RPBE predicts that Ba2LaO6Ta (C2/m) (remark: doubtful) has a conduction-band effective mass of 0.78 mₑ.
LAK gives high-temperature clinoenstatite (MgSiO3) (C2/c) a conduction-band effective mass of 0.43 mₑ.
DFT (LDA) predicts that theta-aluminum oxide (+1.6% uniaxial strain parallel to [010]) has a conduction-band effective mass of 0.39 mₑ.
DFT (r2SCAN) gives ordered Ge0.5Si0.5O2 (P21) (at 12 GPa) a conduction-band effective mass of 0.46 mₑ.
DFT (PBEsol) predicts that chalcopyrite ZnGeP2 (I-42d) (+0.5% uniaxial strain along [001]) has a conduction-band effective mass of 0.35 mₑ.
PBE+U predicts that Ba2SrTi3O9 (Cm) (remark: doubtful) has a conduction-band effective mass of 0.66 mₑ.
DFT (PBE) predicts that ZnTa2O6 (P42/mnm) has a conduction-band effective mass of 0.95 mₑ.
DFT (PBE) gives ordered Zr0.5Ti0.5O2 (P-4m2) (at 2.5 GPa) (remark: doubtful) a conduction-band effective mass of 1.03 mₑ.
GLLB-SC gives MgCdHF3 (Cmcm) (+1.5% biaxial strain in the (001) plane) a conduction-band effective mass of 1.25 mₑ.
DFT (PBE) gives Zn2HfO4 (Fd-3m) a conduction-band effective mass of 0.33 mₑ.
DFT (PBE) gives As2LiO7Sc (C2) (+2.4% uniaxial strain parallel to [100]) a conduction-band effective mass of 0.57 mₑ.
revPBE predicts that Sr2ScS3F (I4mm) (remark: doubtful) has a conduction-band effective mass of 0.40 mₑ.
LAK predicts that double perovskite BYNO (+1% biaxial strain parallel to (111)) (remark: doubtful: the result may have an error that comes from the set-up or the analysis) has a conduction-band effective mass of 0.79 mₑ.
LDA (VWN) predicts that N2ScY (P3m1) has a conduction-band effective mass of 0.69 mₑ.
GLLB-SC predicts that ordered Sn0.5Si0.5O2 (Pmma) (at 3 GPa) has a conduction-band effective mass of 0.64 mₑ.
DFT (PBE) gives ScPb2BiO6 (Fm-3m) a conduction-band effective mass of 0.46 mₑ.
DFT (PBEsol) predicts that In3O6Sc (Cm) (constrained to the ScGa3O6 lattice) has a conduction-band effective mass of 0.25 mₑ.
WC predicts that AlGaO3 (R3m) has a conduction-band effective mass of 0.29 mₑ.
mBJ gives Al2O6PbTi (P4/mmm) (remark: doubtful) a conduction-band effective mass of 1.16 mₑ.
optB88-vdW predicts that h-boron nitride (P63/mmc) (strained +2.25% in shear between [11-20] and [1-100]) has a conduction-band effective mass of 0.55 mₑ.
PBEsol+D3(BJ) predicts that Al4AsP2Sb (Amm2) has a conduction-band effective mass of 0.27 mₑ.
PBE+D3(BJ) gives OS3Zn4 (Cm) (-1.2% biaxial strain parallel to (010)) a conduction-band effective mass of 0.18 mₑ.
DFT (r2SCAN) predicts that InNbO6Pb2 (P4/mmm) (remark: doubtful) has a conduction-band effective mass of 0.48 mₑ.
GFN1-xTB (tight binding) gives Ag3AuCl4 (P-43m) a conduction-band effective mass of 0.79 mₑ.